{"formula": "TaGe", "sg": "Fm-3m", "xc": "DFT-r2SCAN", "near-Fermi-level density of states (DOS, window half-width ≈ 0.2 eV) [states/eV per atom]": 0.581, "mean carrier speed at the Fermi energy [10⁵ m/s]": 6.214, "isotropic shear modulus μ (Hill approximation) [GPa]": 73.64, "E_Hill [GPa]": 192.1, "C11 [GPa]": 391.9, "C12 [GPa]": 49.43}
{"formula": "cubic Laves phase uranium dialuminide", "case": "+3% uniaxial strain along [001], other dimensions held", "xc": "HISS", "near-Fermi-level density of states (DOS, window half-width ≈ 0.2 eV) [states/eV per atom]": 0.276, "spin polarization around the Fermi energy [%]": -33.94, "maximum local spin moment [μ_B]": 2.530}
{"formula": "TiNi2Pd2Cu3", "sg": "P4mm", "xc": "r2SCAN-L", "near-Fermi-level density of states (DOS, window half-width ≈ 0.2 eV) [states/eV per atom]": 0.300}
{"formula": "Ta3W", "sg": "Immm", "xc": "DFT-r2SCAN", "near-Fermi-level density of states (DOS, window half-width ≈ 0.2 eV) [states/eV per atom]": 0.881, "mean carrier speed at the Fermi energy [10⁵ m/s]": 5.181}
{"formula": "HgTe (mercury(II) telluride)", "sg": "P6_3/mmc", "case": "at 0.5 GPa", "xc": "DFT-PBEsol", "near-Fermi-level density of states (DOS, window half-width ≈ 0.2 eV) [states/eV per atom]": 0.520}
{"formula": "BaNiSn3", "sg": "I4mm", "xc": "DFT (LDA)", "near-Fermi-level density of states (DOS, window half-width ≈ 0.2 eV) [states/eV per atom]": 0.376}
{"formula": "CaMg2Ir", "sg": "Cmcm", "case": "-1% biaxial strain in the (001) plane", "xc": "DFT (LDA)", "near-Fermi-level density of states (DOS, window half-width ≈ 0.2 eV) [states/eV per atom]": 0.401}
{"formula": "Rh3Ni4", "sg": "C2/m", "xc": "mBEEF", "near-Fermi-level density of states (DOS, window half-width ≈ 0.2 eV) [states/eV per atom]": 1.547}
{"formula": "NbS2", "sg": "P-6m2", "xc": "DFT (LDA)", "near-Fermi-level density of states (DOS, window half-width ≈ 0.2 eV) [states/eV per atom]": 0.901, "mean carrier speed at the Fermi energy [10⁵ m/s]": 2.362}
{"formula": "NaLi2CrO4", "sg": "I-42m", "case": "at 10 GPa", "xc": "SCAN", "near-Fermi-level density of states (DOS, window half-width ≈ 0.2 eV) [states/eV per atom]": 0.364, "spin polarization around the Fermi energy [%]": 100, "maximum local spin moment [μ_B]": 1.010}
{"formula": "Au6Si", "sg": "P4/mmm", "xc": "AM05", "remark": "doubtful", "near-Fermi-level density of states (DOS, window half-width ≈ 0.2 eV) [states/eV per atom]": 0.312}
{"formula": "RhCu7", "sg": "Fm-3m", "case": "+1% biaxial strain in the (001) plane", "xc": "DFT-PBEsol", "near-Fermi-level density of states (DOS, window half-width ≈ 0.2 eV) [states/eV per atom]": 0.455, "strain energy [meV atom⁻¹]": 0.896, "half-trace of the in-plane stress tensor (compression negative) [GPa]": 1.331}